DFT results

formula	space group	case	functional	remark	result
gas-phase dissociation SnH3(SMe) → SnH3 + SMe	-	-	ωB97M-V//ωB97X-D3(BJ)	not checked against measurements	bond dissociation energy at 0 K 2.88 eV
Al at the coincidence interface of Cu(111) with Ta-terminated WC-type TaN(0001)	-	one solute atom per 0.66 nm², matched at 4:3 surface cells, rotated by 30°, TaN strained by -0.6% and -0.6%	r2SCAN	this method missed its lab check; an idealized interface, with no sites tried inside the TaN; the host has moments that may be an artifact; the conductor would break within itself first	ΔW_sep per solute atom (Rice-Wang), solute on the TaN fracture surface, negative for embrittlement 0.58 eV; change in interfacial work of separation ΔW_sep per area, solute on the TaN side after fracture 0.14 J m⁻²
reaction Cu(CH3N(CH3)CH2C(CH3)O)(dmap)* → Cu(dmap)* + CH3N(CH3)CH2C(CH3)O* on Al-terminated θ-CuAl2(001)	-	dmap: 1-dimethylamino-2-propoxide	optB88-vdW//rev-vdW-DF2	this method puts whole depositions too far uphill; a bond is so stretched that an adsorbate may be little more than its pieces	ΔrE for separately adsorbed species -0.86 eV
Si substituting for Mo at the (103)[010] symmetric tilt grain boundary in C11b MoSi2	-	one antisite atom per 0.99 nm²	RPBE	not checked against measurements	Rice-Wang strengthening energy per antisite atom (positive = strengthening, negative = embrittling), antisite atom at its most stable site on either fracture surface -2.93 eV
pristine TiN(100)	-	reaction MoO2Br2 → MoO2Br* + Br* at a full inhibitor layer of acetylacetone (enol) (bound by Hacac → C5H7O2* + ½ H2; 3.4 per nm²), less one molecule per cell,, A = 1.78 nm², P = 10 Pa	transition-state theory on rev-vdW-DF2//r²SCAN+rVV10	not checked against measurements; from a constrained structure, not a true saddle; the top may be a constrained point on the way into the layer; with estimated vibrations	log kb (base 10, backward reaction, s⁻¹) at 400 °C -11.4; log10 of the reaction probability per surface collision at 400 °C -1.0
Σ17 symmetric tilt grain boundary with boundary plane (334) and tilt axis [1-10] in RhAl (CsCl structure)	-	-	RPBE	not checked against measurements; a lower structure may exist	grain boundary energy 1.476 J m⁻²
periclase (magnesium monoxide)	-	H–H complex (H_i–H_i), charge -1, spin 1/2, about D2h symmetry, nucleus: H with 1 H at 1.21 Å and 4 Mg at 1.76 to 2.04 Å, part of the defect and with the most spin, mean of 2 alike	PBEsol on HSE06 geometries	this charge is never the stable one	isotropic component of the ¹H hyperfine tensor 543 MHz; axial component b of the ¹H hyperfine tensor (with A∥ = a + 2b) 3.64 MHz; integrated spin magnetization in the atom's Voronoi volume 0.308 electrons
diamond cubic Si	Fd-3m	Ti on Si's site, in its lowest form at each charge	DD-r²SCAN	-	isotropic elastic dipole in charge state 0 (positive for lattice expansion) 5.8 eV